crystal & functional & remark & E$_{TS}$ − E$_{IS}$, with the adsorbed reactant as initial state [eV] \\
\hline
dissociation step *RhH(PF$_{3}$) → *RhH + *PF$_{3}$ on the (111) facet of Rh & rev-vdW-DF2 & this method missed its lab check; a ligand is bound by another atom than usual & 0.18 \\